formula & space group & system & functional & result \\
\hline
LiReO$_2$F$_4$ & P$\bar{4}$2$_1$m & - & r2SCAN+rVV10 & calculated energy gap 3.8 eV \\
TeSe$_3$O & P1 & n-type carriers & HSE06+SOC & Seebeck coefficient S at T = 900 K and doping concentration 1e+18 cm⁻³ -728 uV/K; Seebeck coefficient S at T = 900 K and doping concentration 1e+19 cm⁻³ -530 uV/K; Seebeck coefficient S at T = 900 K and doping concentration 1e+20 cm⁻³ -333 uV/K; Seebeck coefficient S at T = 900 K and doping concentration 1e+21 cm⁻³ -141 uV/K \\